First-principles data

* bismuth ferrite (space group Pcca), (012) slab: r2SCAN+U ionization potential 5.15 eV
* BiIn2O3F3 (space group Pbcm), (100) slab: r2SCAN+rVV10 ionization potential 6.84 eV
* Ag2Cd2InV3O12 (space group Cc), (010) slab: r2SCAN ionization potential 6.30 eV
* As2Se2S (space group Pnma), (100) slab: r2SCAN+D4 ionization potential 5.36 eV
* Pd2(SeO3)(TeO3) (space group Pm), (010) slab: r2SCAN+rVV10 ionization potential 5.68 eV
* KAlGeO4 (space group P2_1), (001) slab: r2SCAN ionization potential 5.49 eV
* H4Si2C2OF2 (space group Imm2), (010) slab: r2SCAN+rVV10 ionization potential 5.81 eV
* NaLiNb2Te4 (space group P-3m1), (0001) slab: r2SCAN+rVV10 ionization potential 2.52 eV